First-principles data

Within PBEsol on r²SCAN+rVV10 geometries, a free-standing (111) film of 5 cation layers cut from cubic P-43m ZrO2 (at +1.5% biaxial strain, bare, held to its symmetry) (remark: not checked against measurements) is found to have an energy of the equally strained parent crystal relative to the unstrained bulk monoclinic (P21/c) phase of 116.7 meV per cation.